Sc3As2S (10-10) surface (space group P-3m1, trigonal), film 6.5 angstroms in thickness by HSE06 hybrid DFT (remark: doubtful: it includes the strain energy of another functional's geometry) => γ_surf 1.93 J m⁻²
AuNiBaP (100) surface (space group P4/nmm, tetragonal), film 7.7 angstroms in thickness by r2SCAN meta-GGA => γ_surf 0.80 J m⁻²
BaNCOI (001) surface (space group Pnma, orthorhombic), film 5.9 angstroms in thickness by GGA-PBEsol => γ_surf 0.24 J m⁻²
NiIr4 (100) surface (space group I4/m, tetragonal), film 6.0 angstroms in thickness by r2SCAN meta-GGA => γ_surf 3.43 J m⁻²